Calculated properties

Q: What does PET-MAD (a learned potential) give for O* on Mo_ML/W(110) after O2 exposure (30 L, T = 400 K)?
A: The differential adsorption energy ΔE_diff of the last O adatoms is -4.26 eV and the average E_ads of O is -4.71 eV.

Q: What does BEEF-vdW (VASP) give for O* on Pt_ML/Ru(0001) after O2 exposure (1 L, T = 350 K)?
A: The differential adsorption energy ΔE_diff of the last O adatoms is -0.305 eV and the average E_ads of O is -0.247 eV.

Q: What does r2SCAN (VASP) give for oxygen on Ru(0001), after 30 L of O2 at 400 K?
A: The differential adsorption energy ΔE_diff of the last O adatoms is -2.40 eV and the average E_ads of O is -2.75 eV.

Q: What does r2SCAN (VASP) give for oxygen on Zr(0001), after 1 L of O2 at 400 K?
A: The differential adsorption energy ΔE_diff of the last O adatoms is -6.31 eV and the average E_ads of O is -6.31 eV.